r²SCAN with HSE06 band edges gives the point defect Mg$_{\mathrm{Na}}$ in ordered K$_{1.25}$Na$_{0.75}$MoO$_4$ (P1, triclinic) (1a site at x = 0.7, y = 0.36, z = 0.08, growth conditions giving the lowest defect formation energy) (remark: further charges may be stable) a formation energy for E$_F$ in the middle of the band gap of -0.57 eV.
r²SCAN with HSE06 band edges gives the point defect N$_{\mathrm{O}}$ in TiO$_2$-II (Pbcn, orthorhombic) (at the chemical potential limit most favorable to the defect) (remark: further charges may be stable) a formation energy for E$_F$ in the middle of the band gap of 2.07 eV.
r²SCAN with HSE06 band edges predicts that Li on Sr's site in SrCa4O5 (C2/m) (in the growth that favours it most) (remark: further charges may be stable) has a formation energy for E$_F$ in the middle of the band gap of -0.14 eV.
r²SCAN with HSE06 band edges gives the point defect H$_{\mathrm{i}}$ in hexagonal Al$_2$BaO$_4$ (P6$_3$, hexagonal) (at the chemical potential limit most favorable to the defect) a formation energy for E$_F$ in the middle of the band gap of 1.13 eV.
r²SCAN+rVV10 with HSE06 band edges predicts that the point defect Te$_{\mathrm{Ge}}$ in GeSb$_2$Te$_4$ (R3m, rhombohedral) (at the chemical potential limit most favorable to the defect) (remark: further charges may be stable) has a formation energy for E$_F$ in the middle of the band gap of 1.26 eV.
r²SCAN with HSE06 band edges predicts that the point defect V$_{\mathrm{Al}}$ in Al$_5$C$_3$N (P6$_3$mc, hexagonal) (2b site (1/3, 2/3, 0.89), under the growth conditions most favorable for the defect) (remark: further charges may be stable) has a formation energy for E$_F$ in the middle of the band gap of 2.61 eV.
r²SCAN+rVV10 with HSE06 band edges gives the point defect V$_{\mathrm{S}}$ in ordered ZrSe$_{1.5}$S$_{0.5}$ (Pmn2$_1$, orthorhombic) (at the chemical potential limit most favorable to the defect) (remark: further charges may be stable) a formation energy for E$_F$ in the middle of the band gap of 1.62 eV.
r²SCAN with HSE06 band edges predicts that O vacancy in In3GaO6 (R-3) (site 18f at 0.02 0.2 0.4, in the growth that favours it most) (remark: further charges may be stable) has a formation energy for E$_F$ in the middle of the band gap of -1.16 eV.